Formula	Case	Method	Remark	Solute–vacancy binding energy for an adjacent Ti vacancy (positive = attraction) [eV]
Cu-for-Ti substitution in amorphous Ti<sub>47</sub>N<sub>33</sub>O<sub>20</sub>	site average	PBEsol on r2SCAN geometries	not checked against measurements; a learned potential made the glass; only 1 site gave a value; sites were chosen for an easy hop of the host's atom	-0.32